Simulation summary

At the r²SCAN+rVV10 level, InSnSe (I4/mmm) shows a colour CIELAB (L*) of 82, a colour CIELAB (a*) of -3, a colour CIELAB (b*) of 7 and a colour CIELAB (C*) of 8.

According to r²SCAN+rVV10, CaRhBi3 (Amm2) has a colour CIELAB (L*) of 80, a colour CIELAB (a*) of 3, a colour CIELAB (b*) of 6 and a colour CIELAB (C*) of 7.

According to DFT-r2SCAN, ScTi3Rh12 (P4/mmm) has a colour CIELAB (L*) of 84, a colour CIELAB (a*) of 2, a colour CIELAB (b*) of 0.00 and a colour CIELAB (C*) of 2.

According to DFT-r2SCAN, orthorhombic Cu10ZrSc (Pmmm, orthorhombic) has a colour CIELAB (L*) of 81, a colour CIELAB (a*) of 2, a colour CIELAB (b*) of 6 and a colour CIELAB (C*) of 6.

At the DFT-r2SCAN level, monoclinic PdCuSe4 (P2/c, monoclinic) shows a colour CIELAB (L*) of 75, a colour CIELAB (a*) of 0.00, a colour CIELAB (b*) of -2 and a colour CIELAB (C*) of 2.

At the DFT-r2SCAN level, La5Ru2Bi (I4/mcm) shows a colour CIELAB (L*) of 76, a colour CIELAB (a*) of -1, a colour CIELAB (b*) of 3 and a colour CIELAB (C*) of 3.

According to DFT-r2SCAN, tetragonal Ga2Ir3Mg (P4/mmm, tetragonal) has a colour CIELAB (L*) of 74, a colour CIELAB (a*) of 0.00, a colour CIELAB (b*) of 1 and a colour CIELAB (C*) of 1.

At the DFT-r2SCAN level, orthorhombic NbTa14Zr (Cmmm, orthorhombic) shows a colour CIELAB (L*) of 70, a colour CIELAB (a*) of 16, a colour CIELAB (b*) of -1 and a colour CIELAB (C*) of 16.

According to DFT-r2SCAN, monoclinic NbHf2Ca3N6 (C2/m, monoclinic) has a colour CIELAB (L*) of 55, a colour CIELAB (a*) of -4, a colour CIELAB (b*) of -13 and a colour CIELAB (C*) of 14.

According to DFT-r2SCAN, orthorhombic Ir2W (Pnma, orthorhombic) has a colour CIELAB (L*) of 81, a colour CIELAB (a*) of 0.00, a colour CIELAB (b*) of -2 and a colour CIELAB (C*) of 2.

At the DFT-r2SCAN level, La4AgGa12 (Im-3m) shows a colour CIELAB (L*) of 86, a colour CIELAB (a*) of -4, a colour CIELAB (b*) of 3 and a colour CIELAB (C*) of 5.

According to DFT-r2SCAN, monoclinic Ir8Rh2Ta (C2/m, monoclinic) has a colour CIELAB (L*) of 88, a colour CIELAB (a*) of 1, a colour CIELAB (b*) of 2 and a colour CIELAB (C*) of 2.

At the DFT-r2SCAN level, tetragonal Ga4Pt3NiSr2 (P-4m2, tetragonal) shows a colour CIELAB (L*) of 83, a colour CIELAB (a*) of 2, a colour CIELAB (b*) of 4 and a colour CIELAB (C*) of 5.

According to DFT-r2SCAN, tetragonal MnTaY2Si2 (P-4m2, tetragonal) has a colour CIELAB (L*) of 72, a colour CIELAB (a*) of 1, a colour CIELAB (b*) of -2 and a colour CIELAB (C*) of 2.

According to DFT-r2SCAN, cubic InTi3 (Pm-3n, cubic) has a colour CIELAB (L*) of 80, a colour CIELAB (a*) of 3, a colour CIELAB (b*) of 6 and a colour CIELAB (C*) of 7.

According to DFT-r2SCAN, monoclinic AlGa2Sr2 (C2/m, monoclinic) has a colour CIELAB (L*) of 74, a colour CIELAB (a*) of 2, a colour CIELAB (b*) of 5 and a colour CIELAB (C*) of 5.